Within r2SCAN meta-GGA, Cu$_{2}$HfIn [Fm$\bar{3}$m] is found to have a modulus of rigidity of 56.6 GPa, a Young's modulus of 149 GPa, a transverse contraction ratio of 0.32, a density of 10.9 g/cm3, a B of 137 GPa and an A^U of 1.1.
C$_{13}$H$_{18}$N$_{4}$O$_{2}$ [P$\bar{1}$] was studied in r2SCAN+rVV10, where its mean Bader atomic volume of carbon equals 8.9 Å3, its mean Bader atomic volume of hydrogen equals 6.2 Å3, its mean Bader atomic volume of oxygen equals 16.5 Å3 and its mean Bader atomic volume of nitrogen equals 12.3 Å3.
TiW$_{2}$Rh$_{9}$ [P4/mmm] was studied in r2SCAN meta-GGA, where its total DOS at the Fermi energy calculated with SOC equals 0.49 per eV per atom and its cohesive energy E$_{c}$ including the spin-orbit interaction equals 6.00 eV atom⁻¹.
K$_{2}$AcScTe$_{4}$ [P2/m] was studied in HSE06 hybrid DFT, where its theoretical band-gap energy equals 1.91 eV.
Within r2SCAN meta-GGA, γ-Sr$_{3}$WO$_{6}$ is found to have an average net Bader charge per Sr atom of 1.62 e, an average net Bader charge per W atom of 3.12 e and an average net Bader charge per O atom of -1.33 e.
Within r2SCAN meta-GGA, PtAuIn [Pmc2$_{1}$] is found to have a hyperbolic window width of 0.14 eV and an absorptive part ε$_{2}$ of the interband dielectric function averaged from 800 to 2500 nm of 13.
Within r2SCAN meta-GGA, YCuSnSeS$_{2}$ [Cmcm] is found to have an effective electron mass in the a direction of 0.41 m₀, an electron effective mass m$_{e}$* along the b direction of 0.54 m₀ and an effective electron mass in the c direction of 1.0 m₀.
AgHgNiF$_{6}$ [C2/c] was studied in r2SCAN+U, where its energy separation to the next valence band of the same spin equals 0.01 eV.
Within r2SCAN meta-GGA, Pd5Ag4Zn [P4/mmm] is found to have a resistivity × MFP, worst axis of 13.3 ×10⁻¹⁶ Ω m².
Within r2SCAN+rVV10, Ba2SrBi2 [Ibam] is found to have a V$_{zz}$(Ba) of -8.38 ×10²¹ V/m², an asymmetry parameter of the electric field gradient at Ba of 0.57, a magnitude of C$_{Q}$(Ba) of 47.8 MHz, a max. NQR freq. (Ba) of 25.2 MHz, a V$_{zz}$(Sr) of -4.18 ×10²¹ V/m² and an asymmetry parameter of the electric field gradient at Sr of 0.52.
Within r2SCAN meta-GGA, SrCa$_{2}$Cu$_{9}$ [R$\bar{3}$m] is found to have a lightness (L*) of 82, an a* coordinate in CIELAB color space of 4, a CIELAB yellow-blue coordinate b* of 6 and a chroma C* of 8.
HfZnIn$_{2}$ [P4/mmm] was studied in r2SCAN meta-GGA, where its total DOS at the Fermi energy calculated with SOC equals 0.28 per eV per atom.